DFT results

ScW2AlB4 [P63/mmc] by DFT (r2SCAN) => incompressibility 231 GPa